Computed values

| formula | symmetry | case | theory | remark | substitution energy [eV] |
|---|---|---|---|---|---|
| Li2CuAsS4 | I-42m | Sb substituting for S, 1 in 20 | MACE-MPA-0 (machine-learned potential) | - | 1.50 |
| Sc3GaAl2N6 | P3m1, No. 156 | carbon on the nitrogen site (site 6 of 6), site fraction 1/18 | DFT-HSE06 | - | 3.91 |
| HfTa4VC4 | P2/m, No. 10 | nitrogen on the carbon site (next to 2 Hf, 3 Ta and 1 V), site fraction 1/16 | DFT-HSE06 | - | -1.03 |
| ordered Ga0.5Al0.5As0.25Sb0.75 | Pm, No. 6 | lead on the gallium site (site 4 of 4), site fraction 1/8 | AM05 | doubtful: it includes the strain energy of another functional's geometry | 1.18 |
| Na2SrThTe4 | P2/m, No. 10 | sulfur on the tellurium site (next to 3 Na, 1 Sr and 2 Th), site fraction 1/16 | r2SCAN+D3(BJ)-ATM | doubtful: it includes the strain energy of another functional's geometry | -0.99 |
| TaNb2W4Mo | Pmmm, No. 47 | vanadium on the niobium site, site fraction 1/8 | PET-MAD-S 1.6 (machine-learned potential) | - | -0.09 |
| Ir5Ge7 | I4mm, No. 107 | ruthenium on the iridium site (5-fold site), site fraction 1/15 | PET-OMat-S (machine-learned potential) | - | 0.18 |
| TiRhPdGa | I-4m2, No. 119 | indium on the gallium site, site fraction 1/8 | rev-vdW-DF2 | doubtful: it includes the strain energy of another functional's geometry | 0.79 |
| Hf3Si2 | P4/mbm | Li substituting for Si, 1 in 12 | PET-MAD-S 1.6 (machine-learned potential) | - | 2.95 |
| ordered Sn1.5GeSi0.5N4 | R3m, No. 160 | carbon on the nitrogen site (site 1 of 4), site fraction 1/32 | r2SCAN+D3(BJ) | - | 3.54 |
| ordered Hg0.25Zn0.75Se0.5Te0.5 | P3m1, No. 156 | magnesium on the zinc site (next to 4 Se), site fraction 1/12 | PET-OMat-S (machine-learned potential) | - | -1.18 |
| La6Rh2CoPt | R3, No. 146 | silver on the rhodium site (next to 1 Co and 6 La), site fraction 1/8 | DFT-PBEsol | - | 1.42 |